Simulation summary

crystal & space group & system & theory & conduction band minimum below the vacuum level [eV] \\
\hline
cubic SrAgBi & F-43m & (110) face, 5.0 Å film & hybrid DFT (HSE06) & 2.74 \\